When LiMnO5As (P-1) is calculated with r2SCAN+U, the number of electrons in occupied 3d states per Mn atom is 4.8, the Mn 3d-band center vs. VBM (occupied states) is -4.11 eV, the number of electrons in occupied 4s states per As atom is 0.5, the As 4s-band center vs. VBM (occupied states) is -9.53 eV, the number of electrons in occupied 4p states per As atom is 1.2 and the As 4p-band center vs. VBM (occupied states) is -5.78 eV.

When Zn6VO16P3 (P1) is calculated with r2SCAN, the energy above the convex hull is 5 meV atom⁻¹, the cohesive energy of the solid is 4.79 eV per atom and the density is 3.91 g/cm3.

We ran r2SCAN on Sn2Ag14Se9 (P-1) and found that its calculated direct gap Eg^dir is 0.73 eV and its calculated Eg (with SOC) is 0.66 eV.

When Ru2Ga (I4/mmm) is calculated with r2SCAN, the reflectance (λ = 450 nm) is 64 %, the reflectance (λ = 550 nm) is 59 %, the reflectance (λ = 633 nm) is 58 % and the reflectance (λ = 650 nm) is 59 %.

When V4SrK2O12 (P4/nbm) is calculated with r2SCAN, the calculated electronic band gap is 3.40 eV.

We ran r2SCAN on Eu3RbF10 (Fm-3m) and found that its bulk modulus K is 87 GPa.

We ran r2SCAN on ZnAgF5 (P-1) and found that its ⟨V_Bader⟩(Ag) is 15.5 Å3, its ⟨V_Bader⟩(Zn) is 8.3 Å3 and its ⟨V_Bader⟩(F) is 14.8 Å3.

When Ca3YMn4O12 (Pm) is calculated with r2SCAN+U, the resistivity–mean free path product along the worst axis is 50.0 ×10⁻¹⁶ Ω m² and the current spin polarization is 100 %.

We ran r2SCAN+rVV10 shifted to the HSE06 gap on Ba5OS4 (I4) and found that its lowest photon energy with direct absorption coefficient α_dir ≥ 1 μm⁻¹ is 3.34 eV, its calculated absorption onset relative to the band gap is 0.11 eV, its lowest photon energy with direct absorption coefficient α_dir ≥ 10 μm⁻¹ is 3.63 eV, its direct-transition absorption coefficient α(589 nm) is 0.00 per μm and its ideal solar conversion efficiency of a 0.5 micron thick PV cell without phonon-assisted absorption is 2.0 %.

We ran r2SCAN on Mg4NiAg2 (R-3m) and found that its mean net atomic charge of Mg from Bader analysis is 1.50 e, its mean net atomic charge of Ni from Bader analysis is -1.51 e and its mean net atomic charge of Ag from Bader analysis is -2.25 e.

When Sc3RbF10 (Pmma) is calculated with r2SCAN, the band gap pressure coefficient is 88.2 meV/GPa, the calculated V(dE_g/dV) is -3.56 eV, the calculated change in the smallest direct energy gap per unit volumetric strain is -3.05 eV and the bulk modulus (K) is 40.4 GPa.

We ran r2SCAN+rVV10 on C24H40CoN2Si2 (P-1) and found that its local magnetic moment on Co is 0.81 Bohr magnetons.

When Ni2GeF8 (C2/m) is calculated with r2SCAN+U, the me* along b is 3.5 m0, the electron effective mass along a direction 9° from [001] is 5.5 m0 and the electron eff. mass (9° off the (100) normal) is 21 m0.

When FeNiPt (Cc) is calculated with r2SCAN, the Drude plasma energy ħΩ_p is 4.84 eV, the root mean square (RMS) electron velocity on the Fermi surface is 4.23 ×10⁵ m/s, the product of electrical resistivity ρ and carrier mean free path λ is 11.9 ×10⁻¹⁶ Ω m², the minimum plasma energy ħω_p is 4.48 eV, the plasma frequency along the direction where it is highest is 5.26 eV and the ρλ product along the best axis is 9.41 ×10⁻¹⁶ Ω m².

When Li3CeBi2 (P-3m1) is calculated with r2SCAN, the ⟨V_Bader⟩(Li) is 4.1 Å3, the ⟨V_Bader⟩(Ce) is 24.6 Å3 and the ⟨V_Bader⟩(Bi) is 54.2 Å3.

When IrP3O9 (Cc) is calculated with r2SCAN, the C11 is 122 GPa, the C12 is 58.8 GPa, the C13 is 39.1 GPa, the C22 is 149 GPa, the C23 is 59.9 GPa and the C33 is 90.5 GPa.